According to r²SCAN on HSE06 geometries, interstitial Mn in diamond cubic Si [Fd-3m] (charge +1, spin 2, about C3v symmetry, nucleus: Si with 4 Si at 2.35 to 2.43 Å and 1 Mn at 2.40 Å, 2.4 Å from the atom with the most spin) (remark: the isotropic part lacks core polarization) has a ²⁹Si isotropic hf coupling (Axx + Ayy + Azz)/3 of 10.9 MHz and an anisotropic HF interaction constant b for ²⁹Si (defined by A∥ = a + 2b) of 1.59 MHz.
According to PBEsol on HSE06 geometries, Ag on Si's site in alpha-quartz SiO2 [P3221] (charge 0, spin 1/2, about C2 symmetry, nucleus: Si with 4 O at 1.61 to 1.65 Å, 1.65 Å from the atom with the most spin, mean of 2 alike) (remark: HSE06, which gave the structure, may spread the hole too far; the isotropic part lacks core polarization) has a ²⁹Si isotropic hf coupling (Axx + Ayy + Azz)/3 of 14.2 MHz and an anisotropic HF interaction constant b for ²⁹Si (defined by A∥ = a + 2b) of -1.29 MHz.
At the r²SCAN on HSE06 geometries level, Fe_{Si} in 4H-SiC [P63mc] (4H polytype, charge +2, spin 1, on the hexagonal site of Si, about C3v symmetry, nucleus: Si with 4 C at 1.88 to 1.89 Å, 5.33 Å from the atom with the most spin, mean of 9 alike) (remark: may be spin-contaminated; the isotropic part lacks core polarization) shows a ²⁹Si isotropic hf coupling (Axx + Ayy + Azz)/3 of -1.37 MHz and an anisotropic HF interaction constant b for ²⁹Si (defined by A∥ = a + 2b) of -0.12 MHz.
At the r²SCAN on HSE06 geometries level, Al on Si's site next to interstitial O in beta-Si3N4 [P63/m] (charge +1, spin 1, about C1 symmetry, nucleus: Si with 4 N at 1.72 to 1.74 Å, 3.49 Å from the atom with the most spin) (remark: the isotropic part lacks core polarization) shows a ²⁹Si isotropic hf coupling (Axx + Ayy + Azz)/3 of 10.7 MHz and an anisotropic HF interaction constant b for ²⁹Si (defined by A∥ = a + 2b) of 0.19 MHz.